Calculated properties

Au5Sn (space group C2/m); PBEsol (remark: doubtful); optical constant n at 589 nm: 1.567
MgTi<sub>3</sub>C (magnesium titanium carbide) (space group Pm-3m, cubic); HSE12; mean density of states in a window of roughly ±0.4 eV centred on E<sub>F</sub>: 0.371 states/eV per atom
Al<sub>8</sub>P<sub>2</sub>As<sub>3</sub>Sb<sub>3</sub> (space group Cm, monoclinic); HSE06; calculated widest DOS gap near the Fermi level E<sub>F</sub>: 1.451 eV; calculated highest occupied to lowest unoccupied eigenvalue gap: 1.451 eV
CsTlF<sub>2</sub> (cesium thallium fluoride) (space group C2/m, monoclinic), (010) surface plane, 8.3 Å thin film; HSE12s; E<sub>vac</sub> − E<sub>CBM</sub>: 1.1 eV
Mo-Al compound MoAl<sub>5</sub> (space group C2/c, monoclinic); r²SCAN-L; mean density of states in a window of roughly ±0.4 eV centred on E<sub>F</sub>: 0.263 states/eV per atom
W<sub>2</sub>S<sub>5</sub>O (space group C2/m, monoclinic); r2SCAN; mean nearest-neighbour distance of O: 1.902 Å; mean nearest-neighbour distance of S: 2.237 Å
SrMnZrN3 (space group P21/m), (110) surface, 9.0 Å film; HSE06; magnetization M: 0.3 μB per atom
zinc tungsten oxide (space group P2<sub>1</sub>/c, monoclinic); r²SCAN+SOC (remark: doubtful: the cells may differ in a second way, such as a distortion that only some of them made, so their differences needn't come from the stated change); calculated band gap E<sub>g</sub>: 1.1 eV
Zn<sub>4</sub>HfSnO<sub>8</sub> (zinc hafnium tin oxide) (space group P2/m, monoclinic), substitutional S impurity at the O site (next to 2 Sn and 2 Zn), sublattice concentration 1/16; r2SCAN; substitutional energy: 2.9 eV
Al<sub>8</sub>P<sub>7</sub>As (space group Amm2, orthorhombic), neutral vacancy on the Al sublattice (site 5 of 6), 32-atom supercell; r²SCAN+D3(BJ) (remark: doubtful: the cell, or its vacuum, may be too small for this result); calculated widest DOS gap near the Fermi level E<sub>F</sub>: 1.222 eV
HfV<sub>2</sub>WN<sub>2</sub> (hafnium vanadium tungsten nitride) (space group P4mm, tetragonal), (110) surface plane, 8.7 Å thin film; MS1; calculated band gap E<sub>g</sub>: 0.0 eV
Ti<sub>2</sub>MnFeRh<sub>2</sub>Al<sub>2</sub> (space group P-4m2, tetragonal), neutral vacancy on the Mn sublattice, 32-atom supercell; PBEsol; mean density of states in a window of roughly ±0.4 eV centred on E<sub>F</sub>: 0.558 states/eV per atom; spin polarisation in the vicinity of the Fermi level: -34.42 %; net spin magnetic moment per cell: 3.169 μ_B; maximum local spin moment: 2.520 μ_B
Ba-Ag-Al compound BaAg<sub>2</sub>Al<sub>2</sub> (space group I4/mmm, tetragonal), (100) surface plane, 4.4 Å thin film; r2SCAN; mean nearest-neighbour distance: 2.729 Å; separation of the film's two opposite outermost atomic planes: 2.537 Å; minimum atomic pair distance r<sub>min</sub>: 2.541 Å
PdGa3, (100) film, about 8 Å thick, with Al for the outermost Ga; r2SCAN (remark: doubtful); mean density of states in a window of roughly ±0.2 eV centred on E<sub>F</sub>: 0.348 states/eV per atom
LaRu<sub>2</sub>Ga<sub>2</sub>B (lanthanum ruthenium gallium boride) (space group P4/mmm, tetragonal), neutral vacancy on the Ga sublattice, 24-atom supercell; r2SCAN; average outward displacement of the defect's nearest neighbors: 0.063 Å; largest displacement magnitude among host-lattice atoms: 0.083 Å
SrPdSb (space group P63/mmc), (11-20) surface, 6.7 Å film; r2SCAN; surface energy σ: 1.0 J m-2
CuC<sub>4</sub>N<sub>2</sub>H<sub>4</sub>Cl<sub>2</sub>, freestanding sheet; r2SCAN; E<sub>vac</sub> − E<sub>CBM</sub>: 4.6 eV
MoPt2 (space group Immm), (001) surface, 8.3 Å film; PET-OMat-S (machine-learned potential); surface energy σ: 2.1 J m-2
RbNaZnS<sub>2</sub> (rubidium sodium zinc sulfide) (space group C2/c, monoclinic), substitutional Ag impurity at the Zn site, sublattice concentration 1/6; LDA; net spin magnetic moment per cell: 0.998 μ_B; maximum local spin moment: 0.199 μ_B
BaMnS2O8 (space group R-3), neutral O vacancy (3-fold site), 36-atom cell, from the pure elements; PBEsol; E<sub>form</sub>: 2.9 eV
Ir-Au-Zn compound IrAu<sub>2</sub>Zn<sub>6</sub> (space group C2/m, monoclinic); SevenNet-l3i5 (machine-learned potential); formation energy: -0.2 eV atom⁻¹
Ag-Pt-Au-Al compound AgPtAu<sub>2</sub>Al<sub>4</sub> (space group P2<sub>1</sub>, monoclinic); r²SCAN+SOC (remark: doubtful: it includes the strain energy of another functional's geometry); alloy formation enthalpy from the P-1 parent compounds AgAuAl<sub>2</sub> and PtAuAl<sub>2</sub>: -9.122 meV per atom
cubic Laves phase NbCo<sub>2</sub>, substitutional Lu impurity at the Nb site, sublattice concentration 1/8; LDA; mean density of states in a window of roughly ±0.4 eV centred on E<sub>F</sub>: 1.604 states/eV per atom; spin polarisation in the vicinity of the Fermi level: -4.62 %; net spin magnetic moment per cell: 3.166 μ_B; maximum local spin moment: 0.214 μ_B
Cs<sub>2</sub>PdH<sub>2</sub> (cesium palladium hydride) (space group Pnnm, orthorhombic), (001) surface plane, 8.1 Å thin film; HISS+SOC; calculated band gap E<sub>g</sub>: 2.2 eV
Li<sub>6</sub>AsSb(11-20) (space group P-6m2, hexagonal), 9.0 Å thin film; BLYP (remark: doubtful: it includes the strain energy of another functional's geometry); surface energy σ: 0.5 J m-2
Ni-Ag compound NiAg<sub>7</sub> (space group Fmmm, orthorhombic); HSE06; calculated band gap E<sub>g</sub>: 0.0 eV
La2ZnAg7 (space group Amm2); r2SCAN; mean density of states in a window of roughly ±0.4 eV centred on E<sub>F</sub>: 0.599 states/eV per atom
MgPtIn, (100) film, about 14 Å thick, with Ga for the outermost In; PBEsol; vacuum work function: 3.9 eV
Zr<sub>3</sub>Te (zirconium telluride) (space group P4/mmm, tetragonal); r2SCAN; a: 3.742 Å; c lattice constant: 6.444 Å
Rh3NiGa2 (space group P4/mmm), (110) surface, 4.2 Å film; HSE06 (remark: doubtful: it includes the strain energy of another functional's geometry); surface energy σ: 1.7 J m-2
C16N8H48Br3Cl (space group P1); r2SCAN; crystallographic density D<sub>x</sub>: 1.516 g/cm³; mean nearest-neighbour distance: 1.138 Å; a: 5.980 Å; lattice parameter b: 9.333 Å; c lattice constant: 12.51 Å; average nearest-neighbor distance around Br (CN = 3): 2.390 Å
K2TlBr3 (space group Immm), (010) surface, 9.8 Å film; HSE06; ionization potential (IP): 6.2 eV